Computed values

α-cristobalite SiO₂(101) (4.9 single silanols per nm²) with adsorbed CF₂, intact molecule, surface coverage 0.61 nm^-2
functional: r²SCAN+rVV10
remark: at best metastable, as a reacted form is lower in r2SCAN+rVV10
slab deformation energy: 0.05 eV
E_def(adsorbate): 0.01 eV
ΔE_int of the deformed adsorbate and slab: -0.47 eV
non-local van der Waals contribution to the adsorption energy: -0.10 eV
change in zero-point energy upon adsorption: 0.04 eV
highest harmonic ν̃ of the adsorbate: 1262 cm-1

pyridine adsorbed on hydroxylated anatase TiO2(001), with 4.7 terminal OH per nm², coverage 0.78 per nm², intact
functional: r²SCAN+rVV10
remark: the real surface's reconstruction is left out
slab deformation energy: 0.53 eV
E_def(adsorbate): 0.02 eV
ΔE_int of the deformed adsorbate and slab: -1.58 eV
non-local van der Waals contribution to the adsorption energy: -0.34 eV